Computed values

Within rev-vdW-DF2, the Al(CH<sub>3</sub>)<sub>2</sub> adsorbate on the NiAl(110) slab with mixed Al–Ni termination and a pre-existing adlayer of 6.4 CH units per nm² (0.94 nm² cell) (remark: the layer has a lower arrangement that the search missed) is found to have a nearest-neighbour Al_ads–Ni_surf distance of 2.46 Å, a shortest Al-Al bond length at the adsorbate/surface interface of 2.90 Å, a largest Al-C bond length inside the adsorbate of 2.00 Å and a r(C–H) within the adsorbate of 1.10 Å.